Task: estimate the r2SCAN+rVV10 result for C11H16Cl2N2O2Zn in P-1.
Answer: energy offset between the first and second valence bands 0.04 eV

Q: What does DFT-r2SCAN give for Cu2HgGeTeS3 in Cm?
A: The energy offset between the first and second valence bands is 0.01 eV.

Task: estimate the r2SCAN+rVV10 result for C2H6ClN5O4 in P-1.
Answer: energy offset between the first and second valence bands 0.14 eV

Q: What does r2SCAN+rVV10 give for NaPaCl6 in R-3?
A: The energy offset between the first and second valence bands is 0.00 eV.

Q: What does r2SCAN+rVV10 give for SnP2O6F2 in P-3?
A: The energy offset between the first and second valence bands is 0.02 eV.

Q: What does r2SCAN+rVV10 give for C18H13FO2 in P21?
A: The energy offset between the first and second valence bands is 0.20 eV.

Q: What does DFT-r2SCAN give for Ba3CdSi2O8 in P-3m1?
A: The energy offset between the first and second valence bands is 0.00 eV.

Task: estimate the r2SCAN+rVV10 result for YScH2Br4 in P-6m2.
Answer: energy offset between the first and second valence bands 0.53 eV

Task: estimate the DFT-r2SCAN result for Na3BiHg2O6 in C2/m.
Answer: energy offset between the first and second valence bands 0.19 eV

Q: What does r2SCAN+rVV10 give for Sr3TaAs3O in Pnma?
A: The energy offset between the first and second valence bands is 0.00 eV.

Task: estimate the r2SCAN+rVV10 result for C11H11ClN2O4 in P21.
Answer: energy offset between the first and second valence bands 0.00 eV

Task: estimate the r2SCAN+rVV10 result for SeF in P1.
Answer: energy offset between the first and second valence bands 0.24 eV

Task: estimate the r2SCAN+rVV10 result for C19H16F4O in P-1.
Answer: energy offset between the first and second valence bands 0.07 eV

Q: What does r2SCAN+rVV10 give for RuC4O4I2 in C2/c?
A: The energy offset between the first and second valence bands is 0.00 eV.

Task: estimate the DFT-r2SCAN result for Y3Ga5SnO14 in P321.
Answer: energy offset between the first and second valence bands 0.00 eV

Task: estimate the r2SCAN+rVV10 result for C10H6Cu2N4 in C2/c.
Answer: energy offset between the first and second valence bands 0.00 eV

Task: estimate the DFT-r2SCAN result for CaCuN in P42/mmc.
Answer: energy offset between the first and second valence bands 0.00 eV

Q: What does r2SCAN+rVV10 give for Cd3AsBrCl2 in Pm?
A: The energy offset between the first and second valence bands is 0.50 eV.

Task: estimate the DFT-r2SCAN result for Rb2Ti(BO3)2 in R-3m.
Answer: energy offset between the first and second valence bands 0.44 eV

Task: estimate the r2SCAN+rVV10 result for Ba2PaAs3 in C2/m.
Answer: energy offset between the first and second valence bands 0.05 eV

Task: estimate the DFT-r2SCAN result for RbAg2PS4 in I-42m.
Answer: energy offset between the first and second valence bands 0.79 eV

Q: What does r2SCAN+rVV10 give for Sn2Te3 in Pnma?
A: The energy offset between the first and second valence bands is 0.00 eV.

Task: estimate the DFT-r2SCAN result for ThTeO5 in C2/c.
Answer: energy offset between the first and second valence bands 0.15 eV

Q: What does r2SCAN+rVV10 give for C10H22Cl4N2Pd in P21/c?
A: The energy offset between the first and second valence bands is 0.00 eV.